Calculated properties

Formula & Symmetry & Case & Method & Result \\
\hline
trigonal Cd2PI & #156 & - & PET-MAD-S 1.6 (machine-learned potential) & elastic stiffness c44 3.81 GPa \\
In5P3Sb2 & R3m & (11-20) surface, 6.5 Å film & PET-OMAD-S (machine-learned potential) & surface energy σ 0.5 J m⁻² \\
trigonal Pt3Se4Te2 & #164 & neutral V(Pt) defect (next to 3 Se and 3 Te), 36-site supercell & PBE+D3(BJ) & avg. 1NN radial relaxation around the defect (+ outward, − inward) 0.020 Å; largest displacement of a host atom 0.206 Å \\
Co2NiSi6 & Immm & (100) surface, 7.5 Å film & GGA-PBEsol & vacuum work function 5.1 eV \\
rhombohedral Hg2SeTe & #160 & - & r²SCAN & V/N 33 Å^3/atom \\
orthorhombic Ga4AlP5(100) slab & #44 & d_slab = 7.8 Å & GGA-PBE & mean NN distance 2.354 Å; distance between the top and bottom atomic planes of the slab 6.278 Å; shortest interatomic contact 2.341 Å \\
orthorhombic HfZrSn2S8 & #21 & - & r²SCAN & E_form -1.0 eV per atom \\
TiSi2-type titanium digermanide & - & - & rev-vdW-DF2 & E_form -0.4 eV per atom \\
η-AuSn4(110) slab & #68 & d_slab = 8.6 Å & GGA-PBEsol & density of states within about 0.2 eV of the Fermi energy 0.459 states/eV per atom \\
monoclinic ZrSnGe4Si2O16 & #8 & - & GGA-PBE & effective mass of electrons 0.31 m0 \\
Zr3SnO8 & I-42m & - & MACE-MPA-0 (machine-learned potential) & E_form -3.0 eV per atom \\
rhombohedral In2Al3As4Sb & #160 & - & PET-MAD-S 1.6 (machine-learned potential) & bulk modulus B_0 59 GPa \\